When a T-phase (P42/nmc) HfO2 (110) film with 6 layers of metal ions and vacuum on both sides (indexed with a = 3.6 Å, b = 3.6 Å, c = 5.2 Å, coverage of 4 H2O per 26 Å² on each surface) is calculated with r²SCAN+rVV10 (remark: not checked against measurements; some molecules are loosely bound and turn easily; sensitive to the arrangement of H; the k-mesh can miss a band edge), the ionisation energy (mean of both faces) is 6.52 eV, the electron affinity (mean of both faces) is 1.35 eV and the calculated band gap (counting any surface states) is 5.2 eV.
When gaseous RhO(OH) (name: hydroxooxorhodium) is calculated with ωB97X-D3(BJ), the harmonic wavenumber (mode 1 of 6 in ascending order) is 156 cm-1, the harmonic wavenumber (mode 2 of 6 in ascending order) is 390 cm-1, the harmonic wavenumber (mode 3 of 6 in ascending order) is 655 cm-1, the harmonic wavenumber (mode 4 of 6 in ascending order) is 732 cm-1, the harmonic wavenumber (mode 5 of 6 in ascending order) is 987 cm-1 and the harmonic wavenumber (mode 6 of 6 in ascending order) is 3867 cm-1.